Calculated properties

[ωB97M-V//r2SCAN+rVV10] amorphous SiO2 with 4.1 OH per nm², tricarbonyl(cycloheptatriene)molybdenum adsorbed on a full inhibitor layer of butylphosphonic acid (bound by BuPO3H2 + OH* → PC4H10O3* + H2O; 3.4 per nm²), less one molecule per cell,, 1.45 nm² cell (remark: not checked against measurements; one patch of a glass that a learned potential made; the slab has a lower form): molecular adsorption energy (negative if bound) = -0.78 eV
[optB88-vdW//r2SCAN+rVV10] clean (100)-oriented TiN surface, diethyl disulfide adsorbed, A = 1.16 nm² per cell (remark: not checked against measurements): molecular adsorption energy (negative if bound) = -1.09 eV